Calculations on monoclinic BiMgCrO5 (P2_1/c) with r²SCAN+U yield an electrons per atom (filled shells, Bi 6s) of 1.7, a band centre from the valence band top (filled shells, Bi 6s) of -9.52 eV, an electrons per atom (filled shells, Bi 6p) of 1.3, a band centre from the valence band top (filled shells, Bi 6p) of -4.95 eV, an electrons per atom (filled shells, Cr 3d) of 3.9 and a band centre from the valence band top (filled shells, Cr 3d) of -5.04 eV.
With DFT (r2SCAN), we obtain for Pd8In2P (P4/mmm) an absorption of a small sphere in water (400 to 700 nm) of 17 μm²/μm³ and an absorption of a small sphere in water (700 to 1350 nm) of 3.5 μm²/μm³.
With r²SCAN+rVV10, we obtain for C3H7N4Cl (C2/c) an electron density of states mass of 5.1 m_e, an effective density of conduction states at 300 K of 2.9e+20 per cm³, a distance to the next conduction band of 0.03 eV, a hole mass of 4.0 m_e, a hole density of states mass of 5.6 m_e and an effective density of valence states at 300 K of 3.3e+20 per cm³.
Calculations on tetragonal TiPt2Zn (I4/mmm) with DFT (r2SCAN) yield a plasma frequency of 2.36 eV, a rms Fermi velocity of 4.89 ×10⁵ m/s, a resistivity times mean free path of 45.2 ×10⁻¹⁶ Ω m², a lowest plasma frequency of 2.04 eV, a highest plasma frequency of 2.91 eV and a resistivity times mean free path along best axis of 31.2 ×10⁻¹⁶ Ω m².
Calculations on GdPtSb (F-43m) with hybrid DFT (HSE06) yield a calculated band gap of 0.78 eV.
Calculations on monoclinic CsIn(HPO4)2 (P2_1/c) with DFT (r2SCAN) yield a calculated band gap of 4.98 eV.
Calculations on Ti2Pd2InBi (I-42d) with DFT (r2SCAN) yield a hole mass (in the ab plane) of 1.4 m_e and a hole mass (along c) of 1.4 m_e.
Calculations on C-type La2O3 with DFT (r2SCAN) yield an elastic constant (C11) of 164 GPa, an elastic constant (C12) of 95.7 GPa and an elastic constant (C44) of 49.3 GPa.